DFT results

* In4 Rb3 Se4 Tl1 (space group Cm, monoclinic): DFT-PBEsol (remark: doubtful: the cell and its end members may not have kept one structure) alloy formation enthalpy from the Cmcm parent compounds RbInSe and TlInSe -7.097 meV per atom